crystal  symmetry  system  theory  relative change in volume ΔV/V$_{0}$ [%]
calcium aluminum hafnium oxide (CaAl$_{2}$HfO$_{6}$)  R32, rhombohedral  pressure: 7.5 GPa  r2SCAN meta-GGA  -3.388